Ba₂MnPtO₆ (P3̄m1, no. 164) by r2SCAN+U shifted to the HSE06 gap => refractive index at long wavelengths 2.21, electronic permittivity 4.88, refractive index at 589 nm 2.30, birefringence at long wavelengths 0.275, birefringence at 589 nm 0.320, Abbe number 18
Rb₃K₃CrBr₈ (C2/m, no. 12) by r2SCAN+U+rVV10 shifted to the HSE06 gap => onset of direct absorption at 1 per μm 3.10 eV, theoretical onset above band gap 0.06 eV, onset of direct absorption at 10 per μm 5.31 eV, direct absorption at 589 nm 0.00 per μm, efficiency of an ideal solar cell 0.5 μm thick by direct absorption 0.6 %
C₆H₁₉N₄O₇P (P2₁, no. 4) by HSE06 hybrid DFT => theoretical band gap 6.81 eV
Re₂O₄Cl₅ (P1, no. 1) by HSE06 hybrid DFT => theoretical least direct gap 2.80 eV
C₁₂H₁₂NaO₁₂Y (C222₁, no. 20) by r2SCAN+rVV10 => electron mass (along c) 1.9 m_e, electron mass (along a) 3.2 m_e
Sc₄RuPd₃ (P4/mmm, no. 123) by r2SCAN meta-GGA => absorption of a small sphere in water (400 to 700 nm) 24 μm²/μm³, absorption of a small sphere in water (700 to 1350 nm) 6.5 μm²/μm³
Ca3Cu2Zn2Si4 (Immm) by r2SCAN meta-GGA => field gradient Vzz (Cu) 7.73 ×10²¹ V/m², field gradient's asymmetry (Cu) 0.21, quadrupole coupling size (Cu) 41.1 MHz, highest NQR line (Cu) 20.7 MHz, field gradient Vzz (Zn) -2.52 ×10²¹ V/m², field gradient's asymmetry (Zn) 0.12
SrAgPaS₄ (Imma, no. 74) by r2SCAN+rVV10 => volume 24.4 Å³/atom
Rh₂InTe (P2₁/c, no. 14) by r2SCAN meta-GGA => states at the Fermi level per eV per atom of its element (Rh 4d) 0.34, states at the Fermi level per eV per atom of its element (In 5s) 0.034, states at the Fermi level per eV per atom of its element (In 5p) 0.17, states at the Fermi level per eV per atom of its element (Te 5s) 0.038, states at the Fermi level per eV per atom of its element (Te 5p) 0.21
KSmSiSe₄ (P2₁, no. 4) by r2SCAN+rVV10 => electron mass (along b) 0.68 m_e, electron mass (at 3° from a) 0.96 m_e, electron mass (at 3° from the normal to the ab plane) 12 m_e
Ti₃V₅O₁₆ (Cm, no. 8) by r2SCAN+U => other spins edge below the valence band top 1.58 eV, other spins edge above the conduction band bottom 0.71 eV
PbZrO₃ (PZO) (R3̄c, no. 167) by r2SCAN shifted to the HSE06 gap with spin–orbit coupling => refractive index at long wavelengths 2.42, electronic permittivity 5.88, refractive index at 589 nm 2.54, birefringence at long wavelengths 0.037, birefringence at 589 nm 0.039, Abbe number 16 [expt.: PbZrO3 (Pbam): refractive index 2.2 (at 589 nm, greatest principal value), electronic permittivity 4.8]